First-principles data

crystal; symmetry; method; remark; result
Zn(OH)F; Pnma; HSE06 hybrid DFT; -; "high-frequency dielectric constant 2.61; refractive index (RI) 1.61; Δn 0.039; sub-gap reflectivity R 0.055; electronic polarizability 3.11 Å³ per formula unit"
monoclinic Se2O5; P21/c; r²SCAN and r²SCAN+rVV10; -; "high-frequency dielectric constant 3.40; ionic dielectric constant ε_ion 6.18; refractive index (RI) 1.84; Δn 0.338; sub-gap reflectivity R 0.088; electronic polarizability 11.3 Å³ per formula unit"
orthorhombic SrNH; Pnma; HSE06 hybrid DFT; -; "high-frequency dielectric constant 4.07; refractive index (RI) 2.02; Δn 0.095; sub-gap reflectivity R 0.114; electronic polarizability 5.02 Å³ per formula unit"
rhombohedral GaInF6; R-3; r2SCAN meta-GGA; -; "high-frequency dielectric constant 2.24; ionic dielectric constant ε_ion 3.74; refractive index (RI) 1.50; Δn 0.012; sub-gap reflectivity R 0.040; electronic polarizability 7.25 Å³ per formula unit"
Ga3Al2P3S3; Pmm2; r2SCAN meta-GGA; -; "high-frequency dielectric constant 6.55; ionic dielectric constant ε_ion 2.64; refractive index (RI) 2.56; Δn 0.117; sub-gap reflectivity R 0.192; electronic polarizability 36.1 Å³ per formula unit"
Sr3Mg2Cu2P4; P-3m1; r2SCAN meta-GGA; -; "high-frequency dielectric constant 8.81; ionic dielectric constant ε_ion 6.35; refractive index (RI) 2.97; Δn 0.315; sub-gap reflectivity R 0.246; electronic polarizability 41.3 Å³ per formula unit"
trigonal AgLaP2Se6; P-31c; r²SCAN and r²SCAN+rVV10; has imaginary modes; "high-frequency dielectric constant 6.51; refractive index (RI) 2.55; Δn 0.449; sub-gap reflectivity R 0.191; electronic polarizability 41.9 Å³ per formula unit; highest polar LO phonon frequency 451 cm⁻¹"
triclinic Cr2Tl2O7; P-1; r2SCAN meta-GGA; -; "high-frequency dielectric constant 4.21; ionic dielectric constant ε_ion 9.31; refractive index (RI) 2.05; Δn 0.168; sub-gap reflectivity R 0.119; electronic polarizability 22.8 Å³ per formula unit"
monoclinic Ti2CrAl2CuS8; Cm; HSE06 hybrid DFT; -; "high-frequency dielectric constant 7.81; refractive index (RI) 2.79; Δn 0.112; sub-gap reflectivity R 0.224; electronic polarizability 41.6 Å³ per formula unit"
triclinic Cr3WP6O24; P1; HSE06 hybrid DFT; -; "high-frequency dielectric constant 4.01; refractive index (RI) 2.00; Δn 0.093; sub-gap reflectivity R 0.111; electronic polarizability 51.3 Å³ per formula unit"
orthorhombic TaCuK2Se4; Fddd; r²SCAN and r²SCAN+rVV10; -; "high-frequency dielectric constant 4.73; ionic dielectric constant ε_ion 2.98; refractive index (RI) 2.17; Δn 0.346; sub-gap reflectivity R 0.137; electronic polarizability 30.1 Å³ per formula unit"
trigonal MgCa2O3; P-3m1; r2SCAN meta-GGA; -; "high-frequency dielectric constant 3.45; ionic dielectric constant ε_ion 10.2; refractive index (RI) 1.86; Δn 0.001; sub-gap reflectivity R 0.090; electronic polarizability 7.89 Å³ per formula unit"